MACE-MPA-0 (machine-learned potential) gives Cd3Mg3SeS5 (P31m, #157) a bulk modulus B_0 of 48 GPa.
SevenNet-l3i5+D3(BJ) (machine-learned potential) gives Cs3Rb5O4 (Cm) a bulk modulus B_0 of 12 GPa.
PBEsol predicts that AuAgK4As2 (C2/m, #12) has a bulk modulus B_0 of 23 GPa.
PET-OMAD-S+D3(BJ) (machine-learned potential) predicts that SnHfS2Se2 (Pm, #6) has a bulk modulus B_0 of 43 GPa.
LDA gives zincblende SiSn a bulk modulus B_0 of 64 GPa.
PET-MAD-S 1.6 (machine-learned potential) predicts that Ag2SbPS6 (Cm, #8) has a bulk modulus B_0 of 16 GPa.
MACE-MPA-0 (machine-learned potential) predicts that TaNbCN (Cm) has a bulk modulus B_0 of 314 GPa.
PBEsol predicts that Mg2Cd2SeTe3 (C2) has a bulk modulus B_0 of 41 GPa.